DFT results

L12 PtAu3 [Pm-3m] was studied in AM05, where its calculated band gap Eg equals 0.0 eV.

Within rev-vdW-DF2, neutral V_Mo in 2H-molybdenum ditelluride (24-atom cell, Te-rich growth conditions) is found to have a formation energy of 2.3 eV.

The (111) surface of FeIr3 [Pm-3m] (4.3 Å film) was studied in revPBE (remark: doubtful), where its density of electronic states g(E) within roughly 0.2 eV on either side of the Fermi level equals 1.958 states/eV per atom.

An ultrathin sheet of PTe2TiZr [C2/m] (layer count 2) was studied in optB88-vdW, where its density of electronic states g(E) within roughly 0.2 eV on either side of the Fermi level equals 0.457 states/eV per atom.

In experiments on bulk Si3N4 (γ, spinel, Fd-3m), the band gap is 5.05 eV (direct). Within HSE06@PBE, β-silicon nitride (0001) [P6_3/m] (4.4-Å-thick slab) is found to have a calculated smallest direct gap of 2.857 eV.

Ga_Si in IrSiTa [Pnma] (x_Ga = 25%) was studied in PW91, where its density of electronic states g(E) within roughly 0.4 eV on either side of the Fermi level equals 0.411 states/eV per atom.

Within DFT (r2SCAN), C_B (3-fold site) in B3Ru2 [P6_3/mmc] (x_C = 16.7%) is found to have a density of electronic states g(E) within roughly 0.4 eV on either side of the Fermi level of 0.449 states/eV per atom.

Within DFT (PBEsol), F_O (next to 2 Ru and 1 W) in O5RuW [Amm2] (x_F = 20%) is found to have a cell length a of 3.708 Å, a lattice parameter b of 4.041 Å, a length of lattice vector c of 12.36 Å, a ⟨dNN⟩ (dopant site, 3-fold coordination) of 2.097 Å and a relative change in volume per atom of 3.396 %.

thortveitite-type magnesium pyroarsenate (110) [C2/m] (10.2-Å-thick slab) was studied in HSE06@PBE, where its calculated band gap Eg equals 5.4 eV.

Within DFT (PBE), Au4BaGa [P6/mmm] is found to have a calculated band gap Eg of 0.0 eV.

An ultrathin sheet of ordered Sn0.5Ge0.5SeS was studied in LAK (remark: doubtful: it includes the strain energy of another functional's geometry), where its mixing enthalpy ΔH_mix with respect to SnGeSe4 and SnGeS4 in the same 2D structure equals -5.229 meV atom⁻¹.

Within DFT (r2SCAN), SeTeZr [P-6m2] is found to have a density of electronic states g(E) within roughly 0.4 eV on either side of the Fermi level of 0.373 states/eV per atom.

Within r2SCAN+D3(BJ), neutral S_W (next to 6 S) in ordered WS1.5Se0.5 [P3m1] (vs. pure elements, 24 atoms/cell) is found to have a formation energy of 6.7 eV.

Neutral V_Lu in B2 IrLu [Pm-3m] (supercell of 32 atoms) was studied in DFT (r2SCAN) (remark: doubtful: the average over energy may be far from the value at the Fermi level itself, and can even change the other way), where its density of electronic states g(E) within roughly 0.4 eV on either side of the Fermi level equals 0.325 states/eV per atom.

Within DFT (PBE), ordered InP0.4As0.4Sb0.2 (100) [Imm2] (6.6-Å-thick slab) is found to have a conduction band minimum below the vacuum level of 4.4 eV.

An ultrathin sheet of ReS4W [Pm] (layer count 2) was studied in DFT (LDA), where its density of electronic states g(E) within roughly 0.2 eV on either side of the Fermi level equals 0.457 states/eV per atom.